| compound | system | method | remark | result |
|---|---|---|---|---|
| isolated neutral Sr–Ba atom pair | lowest electronic state found, positive when Ba carries the partial positive charge | scalar-relativistic r²SCAN | - | μ(R = 0.35 Å) -2.70 D; μ(R = 0.4 Å) -1.14 D; μ(R = 0.45 Å) -1.93 D; μ(R = 0.5 Å) -1.86 D; μ(R = 0.6 Å) -1.68 D; μ(R = 0.7 Å) 0.07 D |
| gaseous Htriaz | name: 1,3-diisopropyltriazene | ωB97M-V without VV10//ωB97X-D3(BJ) | - | permanent electric dipole moment 1.30 D; mean static electronic polarizability ⟨α⟩ 15.9 Å3 |
| gaseous Pd(MeCp)2 | - | PBE0-D3(BJ) | a ground state's spin is unsure | permanent electric dipole moment 0.73 D; HOMO level -4.43 eV; calculated E_gap (HOMO-LUMO) 2.74 eV; zero-point vibrational energy (ZPVE) 578.8 kJ mol⁻¹; S°_298 497 J/(mol K); harmonic wavenumber of the most intense infrared absorption 767 1/cm |
| gaseous SiOF(OH) | name: fluoro(hydroxo)oxosilicon | ωB97M-V without VV10//ωB97X-D3(BJ) | - | permanent electric dipole moment 3.03 D |
| gaseous BEt2 | - | PBE0-D3(BJ) | - | permanent electric dipole moment 1.13 D; HOMO level -4.95 eV; calculated E_gap (HOMO-LUMO) 3.96 eV; zero-point vibrational energy (ZPVE) 344.8 kJ mol⁻¹; S°_298 351 J/(mol K); harmonic wavenumber of the most intense infrared absorption 3048 1/cm |
| gaseous Pd(PMe3)3 | - | PBE0-D3(BJ) | - | permanent electric dipole moment 0.21 D; HOMO level -4.63 eV; calculated E_gap (HOMO-LUMO) 4.27 eV; zero-point vibrational energy (ZPVE) 896.4 kJ mol⁻¹; S°_298 698 J/(mol K); harmonic wavenumber of the most intense infrared absorption 949 1/cm |
| an isolated pair of neutral Ar and Au atoms | lowest electronic state found, positive if the Au end is positive | scalar-relativistic r²SCAN | - | μ(R = 2.2 Å) -2.34 D; μ(R = 2.4 Å) -1.93 D; μ(R = 2.6 Å) -1.47 D; μ(R = 2.8 Å) -1.05 D; μ(R = 3 Å) -0.72 D |
| gaseous GePh4 | - | PBE0-D3(BJ) | - | permanent electric dipole moment 0.01 D; HOMO level -7.12 eV; calculated E_gap (HOMO-LUMO) 6.39 eV; zero-point vibrational energy (ZPVE) 956.9 kJ mol⁻¹; S°_298 628 J/(mol K); harmonic wavenumber of the most intense infrared absorption 723 1/cm |
| gaseous ZrCl(NH2) | name: amidochlorozirconium | ωB97M-V without VV10//ωB97X-D3(BJ) | a ground state's spin is unsure | permanent electric dipole moment 3.17 D |
| gaseous Si4O4Cl8 (SMILES Cl[Si]1(Cl)O[Si](Cl)(Cl)O[Si](Cl)(Cl)O[Si](Cl)(Cl)O1) | from the crystal with space group P-1, 1 formula unit per primitive cell | rev-vdW-DF2 | - | dipole moment magnitude 0.06 D; smallest harmonic vibrational wavenumber ν̃_min 1 1/cm; d_avg(Si–Cl) 2.027 angstrom; d_avg(Si–O) 1.628 angstrom |
| gaseous HfCpF | name: (cyclopentadienyl)fluorohafnium | ωB97M-V without VV10//ωB97X-D3(BJ) | spin-contaminated | permanent electric dipole moment 3.08 D |
| gaseous SiFCl2(CH2CH2CH3) | - | ωB97X-D3(BJ) | - | magnitude of the dipole moment 2.38 D |
| gaseous Zn(C8H14NO2)2 (C8H14NO2 has SMILES CCCN=C(C)C=C([O-])OC) | from the crystal with space group P-1, 2 formula units per primitive cell | rev-vdW-DF2 | - | dipole moment magnitude 1.68 D; smallest harmonic vibrational wavenumber ν̃_min 18 1/cm; d_avg(Zn–O) 1.987 angstrom; d_avg(Zn–N) 1.964 angstrom |
| isolated neutral Ag–Au atom pair | lowest electronic state found, positive when Au carries the partial positive charge | scalar-relativistic r²SCAN | - | μ(R = 1.5 Å) 0.45 D; μ(R = 1.6 Å) -0.24 D; μ(R = 1.8 Å) -1.19 D; μ(R = 2 Å) -1.71 D; μ(R = 2.2 Å) -2.09 D; μ(R = 2.4 Å) -2.43 D |
| gaseous VCl3(SH) | - | PBE0-D3(BJ) | - | permanent electric dipole moment 1.42 D; HOMO level -7.97 eV; calculated E_gap (HOMO-LUMO) 3.56 eV; zero-point vibrational energy (ZPVE) 35.3 kJ mol⁻¹; S°_298 390 J/(mol K); harmonic wavenumber of the most intense infrared absorption 509 1/cm |
| gaseous IrF6 | - | PBE0-D3(BJ) | - | dipole moment (magnitude) 0.00 D; HOMO energy -11.24 eV; calculated ΔE_HOMO-LUMO 4.10 eV; zero-point vibrational energy (ZPVE) 39.3 kJ mol⁻¹; absolute entropy at 298 K and standard pressure 355 J/(mol K) |
| gaseous Sc(C5HMe4)2(BH4) (C5HMe4 has SMILES Cc1c(C)c(C)[cH-]c1C) | from the crystal with space group P21/c, 4 formula units per primitive cell | rev-vdW-DF2 | - | dipole moment magnitude 3.64 D; d_avg(Sc–C) 2.466 angstrom; d_avg(Sc–B) 2.515 angstrom |
| isolated neutral Se–Rb atom pair | lowest electronic state found, positive when Rb carries the partial positive charge | scalar-relativistic r²SCAN | - | μ(R = 0.3 Å) 0.65 D; μ(R = 0.35 Å) -0.83 D; μ(R = 0.4 Å) 0.35 D; μ(R = 0.45 Å) 1.28 D; μ(R = 0.5 Å) 1.10 D; μ(R = 0.6 Å) 1.64 D |
| gaseous Al(CH3)3 | - | ωB97X-D3(BJ) | - | magnitude of the dipole moment 0.01 D |
| isolated neutral C–Hf atom pair | lowest electronic state found, positive when Hf carries the partial positive charge | scalar-relativistic r²SCAN | - | μ(R = 0.2 Å) 0.22 D; μ(R = 0.25 Å) 0.81 D; μ(R = 0.3 Å) 0.94 D; μ(R = 0.35 Å) 0.87 D; μ(R = 0.4 Å) 0.62 D; μ(R = 0.45 Å) 0.42 D |
| gaseous Sn(C7H5O2)2 (C7H5O2 has SMILES O=c1cccccc1[O-]) | from the crystal with space group P-1, 2 formula units per primitive cell | rev-vdW-DF2 | - | dipole moment magnitude 3.97 D; d_avg(Sn–O) 2.235 angstrom |
| gaseous BiH2Ph | - | PBE0-D3(BJ) | - | permanent electric dipole moment 0.79 D; HOMO level -7.12 eV; calculated E_gap (HOMO-LUMO) 6.46 eV; zero-point vibrational energy (ZPVE) 270.0 kJ mol⁻¹; S°_298 376 J/(mol K); harmonic wavenumber of the most intense infrared absorption 1808 1/cm |
| gaseous ZrF3Cl | name: chlorotrifluorozirconium | ωB97M-V without VV10//ωB97X-D3(BJ) | - | permanent electric dipole moment 0.11 D |
| gaseous ReCp(C2H4)(CO)2 | - | PBE0-D3(BJ) | - | permanent electric dipole moment 4.31 D; HOMO level -6.25 eV; calculated E_gap (HOMO-LUMO) 5.78 eV; zero-point vibrational energy (ZPVE) 412.8 kJ mol⁻¹; S°_298 449 J/(mol K); harmonic wavenumber of the most intense infrared absorption 2018 1/cm |